Simulation summary

We ran HSE06 hybrid DFT on an In atom (bonded to 6 O at 2.01 to 2.45 Å; 0.7 Å into the amorphous SiO2 from the interface) in a stack of amorphous SiO2 on amorphous InGaZnO4 (remark: one small model of the interface) and found that its IAO partial charge on In in the ground state is 1.30 e.

When gaseous HfF4(SMe2) (name: (dimethyl sulfide)tetrafluorohafnium) is calculated with binary-encounter-Bethe (BEB) theory on Hartree-Fock orbitals with an ωB97M-V threshold (remark: not checked against measurements; Hartree-Fock's electronic state may differ from DFT's), the peak value of the total electron ionisation cross-section Q_ion is 14.9 Å² and the electron energy at the ionization cross section maximum is 96 eV.

We ran r2SCAN-D4//ωB97X-D3(BJ) on gaseous HONO (name: nitrous acid) (remark: not checked against measurements) and found that its negative-ion vertical detachment energy is 0.91 eV.

When the Σ9 (111)/(-1-15) asymmetric tilt CSL boundary about the [1-10] axis in fcc Rh is calculated with r2SCAN meta-GGA (remark: this method missed its lab check), the excess energy of the grain boundary per unit area is 1.243 J m-2 and the excess volume normalized by grain boundary area is 0.22 Å.